{"compound": "HCHO on α-cristobalite SiO2(101) with 2.4 trimethylsiloxy and 2.4 OH groups per nm²", "system": "coverage 0.61 per nm², intact", "method": "HSE06-D3//r2SCAN+rVV10", "remark": "not checked against measurements; distant slab atoms move, so it may depend on the cell's size; one of several forms of this termination; at best metastable, as a reacted form is lower in r2SCAN+rVV10", "adsorption energy E_ads (negative = exothermic) [eV]": -0.57}